Simulation summary

Crystal	Space group	Case	Theory	Remark	Result
F on O's site in amorphous In-Ga-Zn oxide (In:Ga:Zn = 1:3:6)	-	at an O site originally bonded to Zn at 1.93 Å, Zn at 1.98 Å, Zn at 2.00 Å, Zn at 2.11 Å	r2SCAN meta-GGA	a learned potential made the glass; not checked against measurements; one site in one model	Fermi level, counted upwards from the conduction band minimum, at which the ion takes two electrons and parts into a neutral O vacancy and a distant ion (charge +1) 0.66 eV
wurtzite GaN	P63mc	Mn on Ga's site next to Sc on Ga's site, charge +1, spin 3/2, about Cs symmetry, nucleus: N with 1 Mn at 1.96 Å and 3 Ga at 1.97 to 1.98 Å, 1.96 Å from the atom with the most spin	HSE06 hybrid DFT	-	nitrogen-14 hyperfine interaction tensor eigenvalue closest to zero 5.95 MHz; ¹⁴N A-tensor eigenvalue of intermediate magnitude 6.04 MHz; principal ¹⁴N hyperfine coupling constant of largest magnitude 11.0 MHz; core-polarization contribution to the ¹⁴N isotropic hyperfine coupling constant -0.91 MHz
amorphous 2:3:1 indium-gallium-zinc oxide	-	In atom (bonded to 6 O at 2.08 to 2.28 Å), quenched structure 4, no defects	r2SCAN with semicore states	such values missed their lab check, which had only other elements; a learned potential made the glass	¹¹⁵In quadrupole coupling C_Q (eQV_zz/h) 232 MHz
fragmentation of surface-bound RuH2(PF3)4 into RuH2(PF3)3 and PF3 adsorbates on Al-terminated RuAl(100) after preadsorption of 13.6 × 10¹⁴ H atoms/cm²	-	slab cell with a surface area of 1.61 nm²	r2SCAN+rVV10//rev-vdW-DF2	the same calculation in rev-vdW-DF2 missed its lab check on clean surfaces' barriers; an adsorbed state may be short-lived; it may split as it lands; only an estimate, as no saddle converged	activation barrier relative to the adsorbed reactant 0.78 eV
the reaction CC(O)CHC(O)O* → OC(O)CHCO* + C* on Pt(111)	-	-	r2SCAN+rVV10//rev-vdW-DF2	the same calculation in rev-vdW-DF2 missed its lab check	activation barrier relative to the adsorbed reactant 0.75 eV
w-AlN	-	V_{Al}–Ca_{Al}, net magnetization 0 μB (q = 0), 1 μB (q = -1)	HSE06 + one-dimensional multiphonon theory	a lower electronic state was found; other routes probably dominate; such values missed their lab check badly, and real capture can be far faster	direct MPE hole capture cross section at 300 K (initial charge -1) 1.7e-18 cm²; direct MPE hole capture cross section at 150 K (initial charge -1) 2.2e-18 cm²; direct MPE hole capture cross section at 450 K (initial charge -1) 2e-18 cm²; C_p (300 K, direct multiphonon capture, defect charge q = -1 before capture) 1.6e-11 cm³/s; activation energy of the hole capture cross section near 300 K for charge state -1 0.00 eV
aqueous conversion of [WO(C2O4)(OH)(H2O)2] (distorted octahedral, doublet, ligand bound by 2 carboxyl O) to [WO(C2O4)(OH)(H2O)] (trigonal bipyramidal, doublet, ligand bound by 2 carboxyl O)	-	balanced by liquid water; ligand, in any protonation state: oxalate	ωB97M-V/SMD//B3LYP-D4 with no outer waters	not checked against measurements	standard-state Gibbs free energy change (25 °C) 15.8 kJ/mol
water-induced Si–N bond scission in aqueous SiF3-N(CH3)2 (a molecular model of SiCN)	-	pure water, 3 explicit water molecules added, via the associative pathway	r2SCAN-D4/SMD//B3LYP-D4	this method missed its lab check; the change with temperature is unreliable; ωB97M-V's Si-N barriers are far below those from measured etch rates	log10 of the reaction rate per bond in 1/s from the Eyring equation for pure water at 80 °C 6.1; log10 of the reaction rate per bond in 1/s from the Eyring equation for pure water at 160 °C 6.0
rutile TiO2 with 1 Sr for Ti and 2 Ta for Ti in 16 formula units	-	lowest arrangement found, stress-free, space group P1, the ideal rutile cell's axes a ≤ b	PBEsol on r2SCAN+rVV10 geometries	this method missed its lab check; the rutile cell can't hold a distortion that may lower it	ε_∞,aa 6.67; relative permittivity at optical frequencies for E ∥ b 6.69; ε_∞ (E ∥ c) 7.70
bare Ru(0001)	-	band of the C-H stretch of CH3 bonded to Ru and Si (the lower in wavenumber of 2 such; 2 modes per cell) at the reacting site after the step SiHMe3 → SiMe3* + H*, 1.0 nm² cell	rev-vdW-DF2	not checked against measurements; the product may have lower forms	IR band intensity per simulation cell (electric field along the surface normal) 1.2 km/mol
P on Ta's site in amorphous Ru37Ta37N26	-	mean over sites	r2SCAN meta-GGA	a learned potential made the glass	QTAIM charge of P -0.09 e; Bader atomic volume of P 15.3 Å^3; P magmom 0 μ_B; distance from P to its nearest neighbor 2.02 angstrom
bare (10-10) facet of hexagonal wurtzite ZnO	-	C atom (in C2H5Zn; bonded to 3 H and C) of the adsorbed product of the step ZnEt2 → ZnEt* + Et*, 0.75 nm⁻² coverage	PBEsol ΔSCF on r2SCAN+rVV10 geometries	not checked against measurements; the product may have lower forms	ΔBE(C 1s) relative to the C bonded to 3 H and C in gaseous diethylzinc -0.40 eV
amorphous Ga-Zn oxide (Ga:Zn = 1:2)	-	O atom (bonded to 1 Ga and 3 Zn at 1.85 to 2.08 Å), defect-free, quenched sample 6	LAK on r2SCAN geometries	such values missed their lab check; a learned potential made the glass	¹⁷O quadrupolar coupling constant C_Q -1.94 MHz
monoclinic HfO2	-	S_{O}–Ba_{Hf}, charge +1, spin 1/2, on the O site with 3 Hf at a mean 2.08 Å, about C1 symmetry, nucleus: Ba with 7 O at 2.34 to 3.36 Å and 1 S at 2.84 Å, part of the defect, 2.84 Å from the atom with the most spin	DD-PBE0 on HSE06 geometries	this charge is never the stable one; the isotropic part lacks core polarization	isotropic ¹³⁷Ba hyperfine coupling a 11.4 MHz; anisotropic ¹³⁷Ba hyperfine parameter b (A∥ = a + 2b) 16.8 MHz
amorphous gallium zinc oxide with an atomic Ga:Zn ratio of 5:1	-	Ga atom (bonded to 4 O; 2.90 Å from the defect) at interstitial H (charge +1; as a hydroxyl; nearest metals Ga at 2.4 Å, Ga at 2.5 Å, Ga at 2.9 Å, Ga at 3.0 Å and Ga at 3.0 Å)	LAK on r2SCAN geometries	such values missed their lab check; a learned potential made the glass	⁷¹Ga quadrupole coupling constant (C_Q) -15.0 MHz
H-covered Si(100)-(2×1) at 1 ML (one H per dimer atom)	-	reaction Si-H* + VO(OiPr)3 → Si-VO(OiPr)2* + iPrOH (ligand exchange on a hydrogen-ended surface), in-plane supercell area 1.18 nm²	r2SCAN+rVV10	-	new V-Si bond length in the product 2.50 angstrom